Calculated properties

compound & symmetry & case & functional & remark & result \\
\hline
bare TiN(100) & - & C atom (in C5H5; bonded to H and 2 C, and to Ti of the surface; one of 2 alike) of reacted NiCp2 (split into C5H5Ni (on N) and C5H5 (on Ti)), coverage 0.86 per nm² & PBEsol ΔSCF on r2SCAN+rVV10 geometries & not checked against measurements; other products may be lower & core-level C 1s binding-energy shift (relative to C bonded to 4 H in gaseous CH4, after adding the adsorbate-free surface's work function) -3.84 eV \\
reaction of Mo(OH)3Cl2 with H2O to form Mo(OH)4Cl and HCl in the gas phase & - & - & PW6B95-D3(BJ)//ωB97X-D3(BJ) & the same calculation in ωB97M-V missed its lab check on activation energies & activation enthalpy at 298 K (from separated reactants, doublet path) 19.4 kJ/mol \\
gas-phase ligand-exchange reaction SiH(CH3)3 + SiCl(CH3)3 → SiHCl(CH3)2 + Si(CH3)4 & - & - & transition-state theory with Eckart tunneling on r2SCAN-D4//ωB97X-D3(BJ) & not checked against measurements & log10 of the rate constant in cm³ molecule⁻¹ s⁻¹ (100 °C, high-pressure limit) -46.0; log10 of the rate constant in cm³ molecule⁻¹ s⁻¹ (200 °C, high-pressure limit) -39.5; log10 of the rate constant in cm³ molecule⁻¹ s⁻¹ (300 °C, high-pressure limit) -35.3; log10 of the rate constant in cm³ molecule⁻¹ s⁻¹ (400 °C, high-pressure limit) -32.3 \\
the transition state of the gas-phase protolysis TaH2(NH2)Cp2 + NH3 → TaH(NH2)2Cp2 + H2 & - & singlet path & ωB97X-D3(BJ) & - & Ta-H distance (breaking bond) 2.01 Å; Ta-H Mayer bond order (breaking bond) 0.42; H-N distance (breaking bond) 1.51 Å; H-N Mayer bond order (breaking bond) 0.20; Ta-N distance (forming bond) 2.16 Å; Ta-N Mayer bond order (forming bond) 0.77 \\
a-InGaZnO (In:Ga:Zn = 1:4:1) & - & O atom (bonded to 1 In and 2 Ga; 3.57 Å from the defect) at interstitial H (charge -1; as a hydroxyl; nearest metals Zn at 2.4 Å, Ga at 2.5 Å, Zn at 2.6 Å, Ga at 2.6 Å and In at 3.1 Å) & LAK on r2SCAN geometries & such values missed their lab check; a learned potential made the glass; metals trap two of the electrons, and in HSE06 such forms are almost never as stable as charge +1; includes a lasting rearrangement of the glass & quadrupole coupling C_Q of ¹⁷O 2.87 MHz \\
Si & Fd-3m & cleavage through a sheet of As on Si sites in the (111) plane, 3.9 As per nm² or 1 per 2 primitive cells of the plane, neutral cell, cut between atomic planes 2.36 Å apart & DFT (r2SCAN) & - & largest atomic magnetic moment (at a rigid opening of 0.65 Å) 0.11 μB; largest atomic magnetic moment (at a rigid opening of 0.9 Å) 0.18 μB; largest atomic magnetic moment (at a rigid opening of 1.4 Å) 0.23 μB; largest atomic magnetic moment (at a rigid opening of 2.2 Å) 0.26 μB; largest atomic magnetic moment (rigidly separated, far apart) 0.26 μB \\
F-decorated N dangling bond with two Si neighbours near the interface of Si3N4 on the polar surfaces of GaN & - & interface 2, GaN (000-1) (N face)/amorphous Si3N4, d = 2.5 Å into the Si3N4 & HISS & one site in one model; the site was built around H, so may be tight; a lower structure may be missing; the passivant doesn't stay bonded at the defect; the defect moves or rebonds away from this site; not checked against measurements & binding energy (positive if bound) relative to a free F atom (charge +1 before and after) 6.16 eV; binding energy (positive if bound) relative to a free F atom (charge 0 before and after) 5.71 eV; binding energy (positive if bound) relative to a free F atom (Fermi level at the VBM of GaN) 7.13 eV; binding energy (positive if bound) relative to a free F atom (Fermi level at mid-gap of GaN) 6.16 eV; binding energy (positive if bound) relative to a free F atom (Fermi level at the CBM of GaN) 4.01 eV \\
amorphous In-Ga-O with In:Ga = 2:1 & - & hydroxyl's O at interstitial H (charge +1) & LAK on r2SCAN geometries & such values missed their lab check; a learned potential made the glass; some sites include a lasting rearrangement of the glass & size of the quadrupole coupling C_Q of ¹⁷O (mean over the 11 sites where it's bonded to 3 In) 4.82 MHz; size of the quadrupole coupling C_Q of ¹⁷O (mean over the 3 sites where it's bonded to 1 In and 1 Ga) 6.04 MHz; size of the quadrupole coupling C_Q of ¹⁷O (mean over the 7 sites where it's bonded to 1 In and 2 Ga) 4.72 MHz \\
Pt2Si & I4/mmm, no. 139 & suspended (101)-oriented film, 2.96 nm in thickness,, 27 atomic layers, Pt termination top and bottom, bulk-truncated d12(Pt–Si) = 0.82 Å & DFT (r2SCAN) & this method missed its lab check on elements' work functions & work function 4.99 eV \\
isolated Cu adatom on Al(111) with 25% Si in the top layer & - & - & transition-state theory on PBEsol with r2SCAN+rVV10's prefactor & not checked against measurements; the adatom is metastable, as it's lower once it enters or rearranges the surface; it's partly embedded in the top layer; the added element's arrangement is assumed & rate per path of hopping in the easiest direction (25 °C) 82000 s⁻¹; rate per path of hopping in the easiest direction (100 °C) 2.9e+06 s⁻¹; rate per path of hopping in the easiest direction (250 °C) 1.7e+08 s⁻¹; rate per path of hopping in the easiest direction (400 °C) 1.6e+09 s⁻¹ \\
amorphous InGaZnO4 cooled from the melt at 270 K/ps & - & O atom (of those within 4 Å) whose 1s level changes most at an O vacancy (charge +2) & LAK with a full core hole on r2SCAN geometries & such values missed their lab check; a learned potential made the glass; some sites aren't minima in HSE06; some sites include a lasting rearrangement of the glass & shift of the onset of the O K-edge absorption (relative to the same atom without the defect, highest of 34 sites) 0.62 eV; scatter (1σ) of the shift of the onset of the O K-edge absorption (over 34 sites) 0.53 eV; shift of the onset of the O K-edge absorption (relative to the same atom without the defect, mean over the 4 sites where it's bonded to 2 In and 1 Ga) -0.62 eV; shift of the onset of the O K-edge absorption (relative to the same atom without the defect, mean over the 3 sites where it's bonded to 2 In and 2 Zn) 0.37 eV; shift of the onset of the O K-edge absorption (relative to the same atom without the defect, mean over the 6 sites where it's bonded to 1 In and 2 Ga) -0.16 eV; shift of the onset of the O K-edge absorption (relative to the same atom without the defect, mean over the 5 sites where it's bonded to 1 In, 1 Ga and 2 Zn) -0.14 eV \\
diamond (C) & - & substitutional strontium impurity, q = +1, 3 unpaired spins & DFT (PBEsol) & from a small supercell, whose images affect the defect strongly & distance from Sr to C (the nearest C) 2.04 Å; stretching force constant between Sr and C (the nearest C) 21.3 eV/Å²; distance from Sr to C (the 2nd to 4th nearest C) 2.04 Å; stretching force constant between Sr and C (the 2nd to 4th nearest C) 19.3 eV/Å² \\
decomposition step of surface-bound cyclic CH(CH3)CH2CH2CH2CH2 to cyclic C(CH3)CH2CH2CH2CH2 plus adsorbed H on Hf/N-terminated HfN(100) & - & - & harmonic transition-state theory on rev-vdW-DF2 & this method missed its lab check on barriers & log10 of the forward rate constant in s⁻¹ (200 °C) -2.5; log10 of the forward rate constant in s⁻¹ (300 °C) 0.0; log10 of the forward rate constant in s⁻¹ (400 °C) 1.8; log10 of the backward rate constant in s⁻¹ (300 °C, per site at unit coverages) -1.8; log10 of the reaction probability per collision from the gas (300 °C) -11.6 \\
the aqueous cleavage of the Ta-O bond of TaO(OH)2-OTaO(OH)2 (a cluster model of Ta2O5) by HO2⁻ (keeping its O-O bond) & - & 3 further explicit waters, etchant at 1 mol/L, a path on which the metal first binds the new group & PBE0-D3(BJ)/SMD//B3LYP-D4 & this method missed its lab check; no saddle was found, so a constrained structure stands in for it; includes the metal's uptake of water; the metal may hold too few waters; forms with a further bridge, which can be much lower, were left out & Gibbs energy of the fifth transition state relative to the separated reactants (Ta-O breaks, 25 °C) -81.9 kJ/mol \\
OH/H2O-terminated AlN(0001) (3:1, one adsorbate on each top Al atom) & - & Cl atom (bonded to Mo; one of 2 alike) of intact adsorbed MoO2Cl2, adsorbate coverage of 1.00 per nm² & HSE06 ΔSCF on r2SCAN+rVV10 geometries & not checked against measurements; the slab has an unscreened polarization field; the surface is metastable, as it has a lower form; less sure, as electrons probably drifted into a level that the hole pulls down & core-level Cl 2p3/2 binding-energy shift (relative to Cl bonded to Mo in gaseous MoO2Cl2) -2.67 eV \\
β-Si3N4(0001) with surface densities of 6.0 nm⁻² for NH2 and 6.0 nm⁻² for NH & - & band of the wag of NH2 bonded to Hf and Si (mixed with the twist of NH2 bonded to Hf and Si; the higher in wavenumber of 2 such; one mode per cell) at the reacting site before the step N-HfCl2(NH2)* + NH3 → N-HfCl(NH2)2* + HCl (earlier: HfCl4 binds at N-H and loses Cl as HCl, then NH3 replaces the grafted group's Cl with NH2, releasing HCl), A_cell = 1.5 nm² & DFT (PBEsol) & not checked against measurements & infrared intensity (per cell, field normal to the surface) 21 km/mol \\
W(C6H6)* → W* + C6H6* on the W(110) surface & - & - & harmonic transition-state theory on RPBE//rev-vdW-DF2 & an adsorbate's ring lies on the surface, and has nearly left its metal & log10 of the forward rate constant in s⁻¹ (200 °C) 8.7; log10 of the forward rate constant in s⁻¹ (300 °C) 9.5; log10 of the forward rate constant in s⁻¹ (400 °C) 10.0 \\
zinc blende SiGe & - & iron atom occupying a silicon lattice site, an ordered alloy, charge -2, spin 2, about Td symmetry, nucleus: Si with 4 Ge at 2.38 to 2.40 Å, 3.94 Å from the atom with the most spin, mean of 12 alike & hybrid DFT (HSE06) & - & net spin on the atom (in its Voronoi cell) 0.025 electrons; net s spin on the atom (in its PAW sphere) 0.002 electrons; net p spin on the atom (in its PAW sphere) 0.008 electrons; net d spin on the atom (in its PAW sphere) 0.002 electrons \\
reaction Zr(CH3O)(MeCp)(CH3)* → Zr(CH3O)(CH3)* + (MeCp)* on Si-terminated ZrSi2(021) (axes c < a < b) & - & - & RPBE//rev-vdW-DF2 & this method puts whole depositions too far uphill & reaction energy (each species adsorbed separately) 0.57 eV \\
reaction TiCpCl3* + H* → TiCpCl2* + HCl* on Si/Ti-terminated Ti5Si3(0001) & - & - & harmonic transition-state theory on optB88-vdW//rev-vdW-DF2 & the same calculation in rev-vdW-DF2 missed its lab check on barriers; the program warned about an electronic state; the path's real top is probably higher; only an estimate, as no saddle converged & log10 of the forward rate constant in s⁻¹ (200 °C, per site at unit coverages) -4.7; log10 of the forward rate constant in s⁻¹ (300 °C, per site at unit coverages) -1.4; log10 of the forward rate constant in s⁻¹ (400 °C, per site at unit coverages) 0.9 \\
RuOF4 adsorbed on Ru(0001) precovered with 7.9 NH per nm² & - & 1.02 nm² cell & optB88-vdW//rev-vdW-DF2 & the same calculation in rev-vdW-DF2 missed its lab check on clean surfaces; the layer rearranges into a higher form than its reference, and a lower one may exist & adsorption energy (negative if bound) -4.38 eV; change in adsorption energy from the clean surface (positive if weaker) 0.31 eV \\
nitrided SiO2 on the polar faces of 4H-SiC & - & C atom (bonded to 1 H at 1.09 Å and 3 Si at 1.84 to 1.95 Å; bonded to the added H; 0.8 Å into the 4H-SiC from the interface at the C face (000-1) of 4H-SiC) at interstitial H (charge -1; 0.2 Å into the amorphous SiO2 from the interface at the C face (000-1) of 4H-SiC) in a stack & HSE06 ΔSCF & atoms' shifts narrowly missed their lab check; one small model of the interface; atoms move off their sites & core-level C 1s binding-energy shift (relative to the same atom without the defect) -2.51 eV \\
the transition state of the gas-phase protolysis MoBr4 + HCl → MoBr3Cl + HBr & - & triplet path & ωB97X-D3(BJ) & - & magnitude of the imaginary frequency 189 cm-1; total Hirshfeld charge on the first reactant's atoms -0.20 e; net spin population on the first reactant's atoms 1.98 \\
dangling bond on a Ga atom bonded to three N, with H added, near the interface of SiO2 on the polar orientations of GaN & - & 0.6 Å inside GaN from interface 1, SiO2/GaN on the (0001) Ga face & DFT (r2SCAN) & one site in one model; a lower structure may be missing; not checked against measurements & binding energy (positive if bound) relative to a free H atom (Fermi level at mid-gap of GaN) 2.28 eV; binding energy (positive if bound) relative to a free H atom (Fermi level at the CBM of GaN) 3.34 eV \\